DFT results

Within MS2, Nb2O5 in I4/mmm is found to have a calculated band gap of 1.25 eV. Experiment gives Nb2O5 (phase not stated) a band gap of 3.4 eV (approximate).